DFT-HSE06 predicts that a Si vacancy with 3 N in place of 3 C beside it near the interface of nitrided SiO2 on the polar faces of 4H-SiC (d = 3.2 Å into 4H-SiC, interface 1, 4H-SiC (0001) (Si face)/nitrided SiO2) (remark: one site in one model) has a spin-only total magnetic moment of the supercell, charge state 0 of 1 μB and a Hirshfeld spin on the main spin-bearing atom, C, q = 0 of 0.61 μB.

DFT-HSE06 predicts that an O vacancy with added N near the interface of monoclinic HfO2(001) on amorphous SiO2 (2.5 Å into the monoclinic HfO2 from interface 1) (remark: one site in one model) has a spin-only total magnetic moment of the supercell, charge state -1 of 0.00 μB, a nearest-neighbour distance of the N atom (N–Hf), q = -1 of 2.021 Å and an intrinsic atomic orbital charge, N atom, q = -1 of -0.92 e.

DFT-HSE06 predicts that interstitial O near the interface of amorphous SiO2 on amorphous InGaZnO4 (model 2) (6.3 Å into the amorphous InGaZnO4 from interface 2, bonded to 1 Ga + 1 In + 1 Zn at charge +2, bonded to 1 Ga + 1 In + 1 Zn at charge -2) (remark: one site in one model) has a spin-only total magnetic moment of the supercell, charge state +2 of 0.00 μB, a nearest-neighbour distance of the O atom (O–Ga), q = +2 of 1.831 Å and an intrinsic atomic orbital charge, O atom, q = +2 of -1.01 e.

DFT-HSE06 predicts that an As vacancy near the interface of Al2O3 on In0.5Ga0.5As(110) (9.1 Å into the In0.5Ga0.5As from interface 2, the lower (110) face of In0.5Ga0.5As against Al2O3, at a site bonded to 2 Ga + 2 In) (remark: one site in one model; the defect moves or rebonds away from this site) has a spin-only total magnetic moment of the supercell, charge state -3 of 0.00 μB and a shortest interatomic distance across the vacant site, Ga-In, for charge state q = -3 of 2.65 Å.

DFT-HSE06 predicts that an N dangling bond (backed by two Si) with added H near the interface of SiO2 on Si3N4 (model 2) (distance from interface 2 into the amorphous Si3N4: 2.9 Å) (remark: one site in one model) has a spin-only total magnetic moment of the supercell, charge state 0 of 0.00 μB.

DFT-HSE06 gives interstitial-type C defect near the boundary of non-crystalline HfO2 on non-crystalline InGaZn4O7 (1.1 Å into the amorphous InGaZn4O7 from interface 2, bonded to 3 O at charge +4, bonded to 1 In + 2 O at charge 0) (remark: one site in one model; its depth differs with its charge) a spin-only total magnetic moment of the supercell, charge state +2 of 0.00 μB, a nearest-neighbour distance of the C atom (C–O), q = +2 of 1.244 Å and an intrinsic atomic orbital charge, C atom, q = +2 of 0.11 e.

DFT-HSE06 gives interstitial O near the interface of Al2O3 on Ga-terminated GaAs(001) (1.0 Å into the amorphous Al2O3 from interface 2, the lower cation-terminated (001) face of GaAs against Al2O3, bonded to 1 Al + 2 Ga at charge +2, bonded to 1 Al + 2 Ga at charge -2) (remark: one site in one model; the defect moves or rebonds away from this site) a spin-only total magnetic moment of the supercell, charge state -2 of 0.00 μB, a nearest-neighbour distance of the O atom (O–Al), q = -2 of 1.781 Å and an intrinsic atomic orbital charge, O atom, q = -2 of -0.83 e.